Calculated properties

intermetallic Li4Mg12ZrAl12 (space group I-43m, cubic) | r²SCAN | formation energy: -0.11 eV per atom
PbFCl-type SrIF | r²SCAN | formation energy: -3.15 eV per atom
cesium nickel oxide (Cs9Ni8O17) (space group Imm2, orthorhombic) | r²SCAN+U | formation energy: -1.20 eV per atom
AgBC4N4 (space group P-43m, cubic) | r²SCAN | formation energy: 0.30 eV per atom
YHfO2N (space group P212121, orthorhombic) | r²SCAN | formation energy: -3.12 eV per atom
CsRbIn2F6 (space group I-4) | r²SCAN | formation energy: -2.71 eV per atom
titanium niobium oxide (TiNbO4) (space group Cmmm, orthorhombic) | GGA-PBE | formation energy: -2.77 eV per atom
Ba (space group Fm-3m, cubic) | r²SCAN | formation energy: 0.03 eV per atom
lithium chromium oxide (LiCrO2) (space group Cmc21, orthorhombic) | r²SCAN+U | formation energy: -2.39 eV per atom
intermetallic Ba2AuBi (space group Fm-3m, cubic) | r²SCAN | formation energy: -1.04 eV per atom
hafnium tungsten oxide (HfWO5) (space group C2/c, monoclinic) | GGA-PBE | formation energy: -2.65 eV per atom
Sr2N3 (space group Cc), no spin | r²SCAN | formation energy: -0.56 eV per atom
copper vanadium oxide (CuVO3) (space group P21/m, monoclinic), no spin | r²SCAN | formation energy: -1.88 eV per atom
intermetallic Li3Y3Al8 (space group Immm, orthorhombic) | GGA-PBE | formation energy: -0.34 eV per atom
orthorhombic LaTiO3 | r²SCAN+U | formation energy: -3.58 eV per atom
silver indium chloride (Ag3InCl6) (space group P-31c, trigonal) | r²SCAN+rVV10 | formation energy: -0.98 eV per atom